DFT results

1. W_Ga with added F near the a-Al2O3/a-InGaZnO4 interface, 6.7 Å deep in a-InGaZnO4, measured from interface 1: r2SCAN (remark: one site in one model; shallow levels aren't counted; includes a wider rearrangement of the stack) q for E_VBM ≤ EF ≤ E_CBM in a-InGaZnO4 2 e
2. oxygen vacancy with incorporated fluorine near the interface of amorphous SiO2 on amorphous InGaZnO4, model 2, 1.8 Å deep in a-SiO2, measured from interface 2: HSE06 (remark: one site in one model; shallow levels aren't counted) q for E_VBM ≤ EF ≤ E_CBM in a-InGaZnO4 1 e
3. vacant O site near the boundary between non-crystalline HfO2 and non-crystalline InGaZnO4, at a depth of 3.7 Å in amorphous HfO2 from interface 1, 4-fold coordinated by Hf: HSE06 (remark: one site in one model; shallow levels aren't counted; a lower structure may be missing) q for E_VBM ≤ EF ≤ E_CBM in a-InGaZnO4 2 e